amorphous SiO₂ bearing 4.1 OH per nm², with adsorbed CO₂, molecular adsorption, coverage 0.69 nm⁻² | HSE06-D3//r²SCAN+rVV10 (remark: the same calculation in r2SCAN+rVV10 missed its lab check; one small patch, and a learned potential made the glass; the surface is metastable, as it has a lower form; at best metastable, as a reacted form is lower in r2SCAN+rVV10) | adsorption energy (negative if bound): -0.39 eV